Formula; Space group; Case; Functional; Remark; Result
radium actinium iodide RaAcI₅; No. 11; -; r2SCAN+rVV10; -; "density 5.47 g/cm³; energy above competing phases 82 meV/atom; cohesive energy 3.68 eV/atom"
ThGeI₆; No. 163; -; r2SCAN+rVV10; -; formation energy -1.0 eV per atom
CuAlSiSe₄; No. 82; (001) surface; HSE06, with the vacuum from r2SCAN+rVV10; -; "ionisation energy by HSE06 5.46 eV; electron affinity by HSE06 at the most stable face 3.30 eV"
Pd on Pd(100), at 310 K and 0.001 ML/s; -; -; VASP (PBE); -; "terrace barrier 0.737 eV; descent barrier 0.901 eV; log10 of the islands per cm² 12.91; seed left bare at 1 ML 30.1 %; atoms swapped into the seed 0.0 %"
CuZr₃PS₄; No. 10; -; r2SCAN meta-GGA; -; net magnetic moment 0.0 μB per atom
KTl3UO5; Cm; -; r2SCAN meta-GGA; -; "density 8.19 g/cm³; energy above competing phases 30 meV/atom; cohesive energy 4.66 eV/atom"
L12 LaSn3; Pm-3m; (111) surface; GGA-PBE; -; work function 3.6 eV
scandium tantalum fluoride ScTaF₈; No. 221; (210) surface; r2SCAN+rVV10; perhaps lowered by a distortion; surface energy 0.6 J/m²